## Rh2CuH3 (space group P-3m1)
linear response in PBEsol results
electron-phonon coupling constant λ: 0.36

## CaZrAl4 (space group R-3m)
linear response in PBEsol results
electron-phonon coupling constant λ: 0.32